derived from the RPA on formation and cohesion (on r2SCAN's orbitals) gives Sc5Te4 [I4/m] a compound formation energy per tellurium atom in the random phase approximation of -2.38 eV.